- ZnBe4Te5 (I-4, No. 82), temperature: 300: r2SCAN meta-GGA max. principal κL (300 K, BTE, r2SCAN) 22.03 W/(m K), lattice contribution to the thermal conductivity at 300 K (directional average, single isotope per element, r2SCAN + BTE) 25.09 W/(m K), Γ_4ph/Γ_total of heat-carrying phonons at 300 K (r2SCAN, BTE) 6.3 %, phonon MFP at 50% of cumulative κL at 300 K from the Boltzmann transport equation with r2SCAN 167.4 nm, κ_lat along the a axis at 300 K from the phonon Boltzmann equation in r2SCAN 21.86 W/(m K), lattice thermal cond. κ_latt ∥ b (T = 300 K, r2SCAN, Boltzmann eq.) 21.86 W/(m K)
- GaAl(BO3)2 (R-3), temperature: 300, grain: 20, mass of: Ga, mass: 27.0: Boltzmann equation in r2SCAN, with Ga's mass set to 27 orientation-averaged phonon thermal conductivity at 300 K from the Boltzmann transport equation using r²SCAN and a modified mass for one element 33.63 W/(m K), r2SCAN Boltzmann-transport lattice thermal conductivity κl along the best-conducting direction at 300 K after mass substitution on one element 34.36 W/(m K), smallest principal component of the lattice thermal conductivity tensor at 300 K from the Boltzmann transport equation with r²SCAN and a modified mass for one element 32.17 W/(m K), lattice thermal conductivity anisotropy κ_max/κ_min at 300 K with one element's mass changed (BTE, r2SCAN) 1.07, κ_lat (avg., isotopically pure, 300 K, r2SCAN-BTE, mass of one element modified) 34.21 W/(m K), r²SCAN BTE mode-averaged phonon linewidth normalized by frequency at 300 K with mass substitution on one element 0.66 %
- AgAlP2S6 (P-31c, No. 163), gap: HSE06: r2SCAN+rVV10 with the gap of HSE06, with independent particles highest principal refractive index n_max (λ → ∞) 2.63, single-oscillator energy E0 6.0 eV
- Y2O3 (R-3, No. 148), (21-34) slab: r2SCAN meta-GGA IP 4.64 eV
- LaAsO4 (I41/amd, No. 141), temperature: 300: r2SCAN meta-GGA max. principal κL (300 K, BTE, r2SCAN) 11.71 W/(m K), lattice contribution to the thermal conductivity at 300 K (directional average, single isotope per element, r2SCAN + BTE) 9.22 W/(m K), Γ_4ph/Γ_total of heat-carrying phonons at 300 K (r2SCAN, BTE) 6.3 %, phonon MFP at 50% of cumulative κL at 300 K from the Boltzmann transport equation with r2SCAN 33.5 nm, κ_lat along the a axis at 300 K from the phonon Boltzmann equation in r2SCAN 7.95 W/(m K), lattice thermal cond. κ_latt ∥ b (T = 300 K, r2SCAN, Boltzmann eq.) 7.95 W/(m K)
- Bi2O3 (Pnma, No. 62): r2SCAN+rVV10 total magnetic moment per atom 0.00 μ_B/atom
- ScMnRh2 (P4/mmm, No. 123), (110) slab: r2SCAN meta-GGA surface energy σ 1.85 J m⁻²
- Sc2ZrBC3 (P4/mmm, No. 123), spin-orbit: if heavy: linear response in r2SCAN r2SCAN e-ph coupling parameter λ (incl. SOC correction, if any) 0.27
- Sc4Zr3O12 (R3, No. 146): r2SCAN meta-GGA calculated band gap 4.55 eV
- CsLuCdSe3 (Cmcm, No. 63): HSEsol total magnetic moment per atom 0.00 μ_B/atom
- CuBe4N3 (R-3m, No. 166): r2SCAN+rVV10 total magnetic moment per atom 0.00 μ_B/atom
- Ba3V2Se2S6 (I-43d, No. 220), temperature: 300: Boltzmann equation in PET-MAD, on a structure that the potential relaxed and DFT didn't average phonon linewidth-to-frequency ratio at 300 K from the Boltzmann transport equation with a machine-learned interatomic potential 16.59 %
- TaVO5 (Cc, No. 9): r2SCAN+U, an upper bound stabilisation energy of the polar phase relative to the non-polar reference 0.0 meV atom⁻¹, polarization switching barrier 0.0 meV atom⁻¹
- Be2Si2AsP3 (C2): Boltzmann equation in r2SCAN off-diagonal fraction κOD/κL at 300 K (BTE, r2SCAN) 0.06 %, anisotropy factor κ_lat(max)/κ_lat(min) at T = 300 K from the BTE with the r2SCAN meta-GGA 1.07, smallest principal value of the lattice thermal conductivity tensor at 300 K from the Boltzmann transport equation with r²SCAN 80.44 W/(m K), mean phonon Γ/ω at 300 K (r2SCAN BTE) 0.24 %, average lattice thermal conductivity at 300 K (r2SCAN) 82.43 W/(m K)
- HgGaAsCl2 (Fddd, No. 70): r2SCAN meta-GGA volume per atom 27.8 A^3/atom
- Mg3WO2(OH)2S2 (P3m1, No. 156), temperature: 300: Boltzmann equation in r2SCAN+rVV10 mean phonon Γ/ω at 300 K (r2SCAN BTE) 59.37 %
- NaWO3 (Pm-3m, No. 221): r2SCAN, for the best-conducting or the mean polarisation Epl of the lowest plasmon mode (best-conducting or average polarization) 2.58 eV
- NbO2 (P21/c, No. 14): r2SCAN meta-GGA crystal density 5.90 g/cm3, decomposition energy (negative if stable) -22 meV atom⁻¹, cohesive energy of the solid 6.83 eV per atom; vs expt.: NbO2 (I41/a): density 5.9 g/cm³ (X-ray); NbO2 (tetragonal, I41/a): cohesive energy 6.9272 eV per atom (0 K)
- In4S3 (C2/m), temperature: 600, bands: hse06, carriers: holes, doping: 19: perturbation theory (r2SCAN) ε_inf specified in the AMSET settings 8.6
- Sc4Zr5 (R-3m): r2SCAN meta-GGA volume per atom 23.9 A^3/atom
- NdCrSe3 (Pnma, No. 62): r2SCAN meta-GGA formation energy -1.53 eV per atom
- K2NbSbO6 (Fm-3m): G0W0 with spin-orbit coupling calculated band gap 4.56 eV
- ReAlSi (I4mm): r2SCAN meta-GGA formation energy -0.51 eV per atom
- Si (Imma, No. 74): r2SCAN meta-GGA rigidity modulus 63 GPa, Young's modulus 154 GPa; vs expt.: Si (Fd-3m): shear modulus 64.1 GPa, Young's modulus 160 GPa (298 K)
- LaNbO4 (P2/c): r2SCAN meta-GGA bulk modulus B 144 GPa; vs expt.: LaNbO4 (C2/c): bulk modulus 111 GPa
- MgAl3 (Pm-3m, No. 221): linear response in PBEsol electron-phonon interaction constant λ 0.40
- Be4V2O9 (P-4, No. 81), temperature: 300, grain: 20: Boltzmann equation in PET-MAD, on a structure that the potential relaxed and DFT didn't ratio of coherences' conductivity κC to total lattice thermal conductivity at 300 K (Boltzmann equation, machine-learned force field) 0.77 %, Γ_4ph/Γ_total of heat-carrying modes (300 K, BTE, ML potential) 3.1 %, phonon mean free path at which the normalized cumulative κL reaches 0.5 (BTE with an MLFF, T = 300 K) 93.9 nm, a-axis lattice thermal conductivity at 300 K (BTE, machine-learned potential) 23.13 W/(m K), κ_lat along the b axis at 300 K from the phonon Boltzmann equation with a machine-learned potential 23.13 W/(m K), phonon thermal conductivity along the c axis at 300 K from the BTE with an ML potential 27.75 W/(m K)
- Ni4GeTe2 (R-3m, No. 166): GGA-PBEsol bulk modulus B 70 GPa
- Li3Pd2Be13 (P-6m2), (10-11) surface: GGA-PBEsol surface energy σ 2.00 J m⁻²
- CaZrSe2 (R-3m, No. 166), (0001) slab: r2SCAN meta-GGA (remark: perhaps lowered by a distortion) surface energy σ 0.82 J m⁻²
- Co2AlGe2 (P4/nmm, No. 129): r2SCAN+rVV10 total magnetic moment per atom 0.00 μ_B/atom
- LiCoPd2 (P-6m2, No. 187): r2SCAN meta-GGA crystal density 8.46 g/cm3, decomposition energy (negative if stable) 143 meV atom⁻¹, cohesive energy of the solid 3.74 eV per atom, DOS at EF 0.56 per eV per atom